Simulation summary

We ran PET-OMat-S (machine-learned potential) on tetragonal Mg2La3Ag (P4/mmm, tetragonal) and found that its lowest ω_opt(Γ) (< 0 if imaginary) is 54.78 cm^-1. We ran r2SCAN on Ti3Pt4 (I4/mmm) and found that its lowest ω_opt(Γ) (< 0 if imaginary) is 62.87 cm^-1. When rhombohedral SbAlPAs (R3m, rhombohedral) is calculated with PBEsol, the lowest ω_opt(Γ) (< 0 if imaginary) is -36.80 cm^-1. When orthorhombic LaPdPt4 (Cmmm, orthorhombic) is calculated with r2SCAN, the lowest ω_opt(Γ) (< 0 if imaginary) is 45.44 cm^-1. We ran HSE06 on rhombohedral ScAuF6 (R-3, rhombohedral) (remark: doubtful: the result may have an error that comes from the set-up or the analysis) and found that its lowest ω_opt(Γ) (< 0 if imaginary) is -2489 cm^-1. When FePd2Cu (P4/mmm) (+0.75% uniaxial strain along [001]) is calculated with MACE-MPA-0 (machine-learned potential), the lowest ω_opt(Γ) (< 0 if imaginary) is 101.6 cm^-1. We ran r2SCAN on LiCu3O2 (P2) and found that its lowest ω_opt(Γ) (< 0 if imaginary) is 53.22 cm^-1. We ran SevenNet-0 (machine-learned potential) on trigonal ZrFe5O3 (P31m, trigonal) and found that its lowest ω_opt(Γ) (< 0 if imaginary) is 76.98 cm^-1. We ran HSE06 on B19 TiPd (Pmma, orthorhombic) and found that its lowest ω_opt(Γ) (< 0 if imaginary) is 81.84 cm^-1. We ran MACE-MPA-0+D3(BJ) (machine-learned potential) on rhombohedral Sb2Te3 (R-3m, rhombohedral) (+0.8% uniaxial strain parallel to [1-100]) and found that its lowest ω_opt(Γ) (< 0 if imaginary) is 55.95 cm^-1. We ran PBEsol on orthorhombic Sc3InGa2N6 (Pmmm, orthorhombic) and found that its lowest ω_opt(Γ) (< 0 if imaginary) is -115.3 cm^-1. We ran PBEsol on tetragonal Cu2NiIn (P4/mmm, tetragonal) and found that its lowest ω_opt(Γ) (< 0 if imaginary) is 122.3 cm^-1. When orthorhombic MgZnO2 (Cmmm, orthorhombic) (P = 4.5 GPa) is calculated with PBEsol (remark: doubtful: the pseudopotential, basis or grid may have caused an error), the lowest ω_opt(Γ) (< 0 if imaginary) is 53.82 cm^-1. We ran r2SCAN on cubic KGaH4 (F-43m, cubic) and found that its lowest ω_opt(Γ) (< 0 if imaginary) is -190.0 cm^-1, its average high-frequency dielectric constant is 2.599, its orientationally averaged refractive index in the long-wavelength limit is 1.612 and its signed birefringence (nε − nω) is 0.000. We ran HSE06 on orthorhombic WCo (Pmma, orthorhombic) (biaxially strained by -0.75% in the (001) plane) and found that its lowest ω_opt(Γ) (< 0 if imaginary) is 61.99 cm^-1. We ran PBEsol on Ru (-2% uniaxial strain parallel to [1-100]) (remark: doubtful: the k-mesh, or the interpolation on it, may be too coarse) and found that its lowest ω_opt(Γ) (< 0 if imaginary) is 197.0 cm^-1.